TiPdTe4 in P-3m1, trigonal, substitutional nickel impurity at the palladium site (Ni_Pd), sublattice concentration 1/4 | rVV10 | density of states N(E) averaged over approximately E_F ± 0.4 eV 0.709 states/eV per atom
ScZnVO4 in Imma, orthorhombic, substitutional sulfur impurity at the oxygen site (S_O) (next to 2 Sc, 1 V and 1 Zn), sublattice concentration 1/16 | BEEF-vdW (remark: doubtful: the cells may differ in a second way, such as a distortion that only some of them made, so their differences needn't come from the stated change) | density of states N(E) averaged over approximately E_F ± 0.4 eV 0.319 states/eV per atom
TiO in P-62m, Ca substituting for Ti (6-fold site), 1 in 18 | PBEsol | density of states N(E) averaged over approximately E_F ± 0.4 eV 0.180 states/eV per atom
La2SbTe3 in P4/nmm, tetragonal, substitutional phosphorus impurity at the tellurium site (P_Te) (site 1 of 3), 4.17% P-doped | r2SCAN+D4 | density of states N(E) averaged over approximately E_F ± 0.4 eV 0.187 states/eV per atom
MgAgO2 in Cmmm, orthorhombic | r2SCAN | density of states N(E) averaged over approximately E_F ± 0.4 eV 0.264 states/eV per atom | Voigt–Reuss–Hill shear modulus 51.99 GPa | Hill-averaged Young's modulus 138.7 GPa | polycrystalline Poisson's ratio ν (Hill average) 0.334 | longitudinal wave velocity of the polycrystalline aggregate 5.999 km s⁻¹ | v_t (polycrystal) 2.996 km s⁻¹
TiCoPdGa in F-43m, cubic, substitutional indium impurity at the gallium site (In_Ga), sublattice concentration 1/8 | r2SCAN | density of states N(E) averaged over approximately E_F ± 0.4 eV 0.365 states/eV per atom | spin polarisation of the electronic states near the Fermi level 30.29 % | largest on-site spin moment 1.603 Bohr magnetons
YAlSn2 in P4/mmm, tetragonal | AM05 | density of states N(E) averaged over approximately E_F ± 0.4 eV 0.462 states/eV per atom
SrPdZnGa2 in I-4m2, tetragonal | vdW-DF2 | density of states N(E) averaged over approximately E_F ± 0.4 eV 0.490 states/eV per atom
Ge10Si3C3 in P3m1, trigonal, neutral silicon vacancy (V_Si) (next to 4 Ge), 48-atom supercell | SG4 (remark: doubtful: a label or description may not fit the structure that was computed) | density of states N(E) averaged over approximately E_F ± 0.4 eV 0.193 states/eV per atom
PbO2 in Pnma, Cd substituting for Pb, 12.5% Cd | r2SCAN+rVV10 | density of states N(E) averaged over approximately E_F ± 0.4 eV 0.752 states/eV per atom
Sc2HfZn6 in P6/mmm, hexagonal, neutral zinc vacancy (V_Zn), 27-atom supercell | PBEsol | density of states N(E) averaged over approximately E_F ± 0.4 eV 0.727 states/eV per atom
WGe2 (tungsten digermanide) in I4/mmm, tetragonal, substitutional nickel impurity at the germanium site (Ni_Ge), 10% Ni-doped | GAM | density of states N(E) averaged over approximately E_F ± 0.4 eV 0.418 states/eV per atom